DFT (PBEsol) predicts that Ni at an interstitial site (Ni_i) in cubic indium sesquioxide (charge state +2, 2 unpaired electrons) has a Ni–In distance (2nd to 4th nearest In atoms) of 2.64 Å and a Ni–In stretching force constant for the 2nd to 4th nearest In atoms of 4.7 eV/Å².